DFT results

Sb₈S₉ (#166), -1.6% uniaxial deformation along [11̄00] by rev-vdW-DF2 => volume 25.0 Å³/atom
TaNb2Se6H3 (Cc) by HSE06+D3 => volume 16.7 Å³/atom